Q: What does HSE give for silver incorporated on the zinc sublattice (Ag_Zn) in ZnCaSb2 (C2/m, No. 12) (site fraction 1/8)?
A: The theoretical E_LUMO − E_HOMO is 0.000 eV.

Q: What does r2SCAN+D3(BJ) give for vanadium incorporated on the tin sublattice in Sn2CaSrO6 (Pmn21, No. 31) (site fraction 1/8)?
A: The theoretical E_LUMO − E_HOMO is 0.868 eV.

Q: What does HSE give for Ir substituting for Ti in BaTiO3 (Amm2) (1 in 6)?
A: The theoretical E_LUMO − E_HOMO is 1.492 eV, the cell spin magnetic moment is 1 μ_B and the maximum atom-resolved spin moment is 0.523 μ_B.

Q: What does HSE give for calcium incorporated on the barium sublattice (Ca_Ba) in OsBaF6 (R-3m, No. 166) (site fraction 1/4)?
A: The theoretical E_LUMO − E_HOMO is 2.160 eV, the cell spin magnetic moment is 8 μ_B and the maximum atom-resolved spin moment is 1.248 μ_B.

Q: What does LMBJ give for a neutral tin-site vacancy (V_Sn) (next to 3 Si and 1 Sn) in Si7Ge4Sn3 (Cm, No. 8) (periodic cell with 42 atoms)?
A: The theoretical E_LUMO − E_HOMO is 0.000 eV.

Q: What does HSE give for a neutral nitrogen-site vacancy (V_N) (site 4 of 8) in Al3Ga3In2N8 (Cm, No. 8) (periodic cell with 32 atoms)?
A: The theoretical E_LUMO − E_HOMO is 0.000 eV and the maximum atom-resolved spin moment is 0.052 μ_B.

Q: What does HSE06+D3(BJ) give for antimony incorporated on the tin sublattice (Sb_Sn) (site 3 of 3) in Sn3TiS6Se2 (P3m1, No. 156) (site fraction 1/12)?
A: The theoretical E_LUMO − E_HOMO is 0.000 eV.

Task: estimate the RS-DDH result for Te substituting for Ag in chalcopyrite AgGaS2 (I-42d) (25% Te).
Answer: theoretical E_LUMO − E_HOMO 0.790 eV, cell spin magnetic moment 1 μ_B and maximum atom-resolved spin moment 0.381 μ_B

Q: What does r2SCAN+SOC give for cubic TiS2?
A: The theoretical E_LUMO − E_HOMO is 0.040 eV.

Task: estimate the HSE result for stannite ZnCu2GeTe4.
Answer: theoretical E_LUMO − E_HOMO 0.405 eV

Q: What does r²SCAN give for Na substituting for Ta in B-Ta2O5 (C2/c) (1 in 8)?
A: The theoretical E_LUMO − E_HOMO is 0.891 eV.

Task: estimate the DFT-LDA result for InTi3N (R-3m, No. 166).
Answer: theoretical E_LUMO − E_HOMO 0.000 eV

Q: What does DFT-LDA give for chalcopyrite ZnSnAs2 (I-42d)?
A: The theoretical E_LUMO − E_HOMO is 0.019 eV.

Q: What does HSE give for copper incorporated on the calcium sublattice (Cu_Ca) in perovskite TiCaO3 (Pnma, No. 62) (site fraction 1/8)?
A: The theoretical E_LUMO − E_HOMO is 3.143 eV, the cell spin magnetic moment is 1 μ_B and the maximum atom-resolved spin moment is 0.762 μ_B.

Task: estimate the HSE result for a neutral As vacancy in GaAl3P3As (Pm) (32-atom cell).
Answer: theoretical E_LUMO − E_HOMO 0.000 eV

Q: What does optB86b-vdW give for Ag substituting for Hg (site 2 of 3) in Hg3Zn2Se5 (Cm) (1 in 9)?
A: The theoretical E_LUMO − E_HOMO is 0.000 eV.

Q: What does DD-r2SCANH give for nickel incorporated on the silicon sublattice (Ni_Si) in Lu2SiO5 (P21/c, No. 14) (site fraction 1/4)?
A: The theoretical E_LUMO − E_HOMO is 2.609 eV, the cell spin magnetic moment is 2 μ_B and the maximum atom-resolved spin moment is 1.530 μ_B.

Task: estimate the WC result for boron incorporated on the oxygen sublattice (B_O) in Zr3MgO (Pm-3m, No. 221) (site fraction 1/8).
Answer: theoretical E_LUMO − E_HOMO 0.000 eV

Task: estimate the r2SCAN+D3(BJ) result for arsenic incorporated on the oxygen sublattice (As_O) (next to 2 Mo and 1 Zn) in Mo3Zn2O8 (P63mc, No. 186) (site fraction 1/16).
Answer: theoretical E_LUMO − E_HOMO 0.000 eV

Task: estimate the HSEsol result for TiYSi2O7 (C2, No. 5).
Answer: theoretical E_LUMO − E_HOMO 3.102 eV and maximum atom-resolved spin moment 0.776 μ_B

Q: What does evGW@r2SCAN give for Au substituting for Mg in Sr-åkermanite (Sr2MgSi2O7) (P-421m) (1 in 4)?
A: The theoretical E_LUMO − E_HOMO is 3.697 eV.

Q: What does MS-PBEl give for bismuth incorporated on the antimony sublattice (Bi_Sb) (site 4 of 6) in Al2Ga2AsSb3 (Cm, No. 8) (site fraction 1/18)?
A: The theoretical E_LUMO − E_HOMO is 0.000 eV.

Q: What does DD-r2SCANH give for lead incorporated on the aluminum sublattice (Pb_Al) in K2H2AlOF5 (Cmcm, No. 63) (site fraction 1/4)?
A: The theoretical E_LUMO − E_HOMO is 4.840 eV, the cell spin magnetic moment is 1 μ_B and the maximum atom-resolved spin moment is 0.425 μ_B.

Q: What does GGA-PBEsol give for antimony incorporated on the selenium sublattice (Sb_Se) (next to 5 Cd and 1 Mg) in Cd2MgSe3 (C2/m, No. 12) (site fraction 1/18)?
A: The theoretical E_LUMO − E_HOMO is 0.000 eV.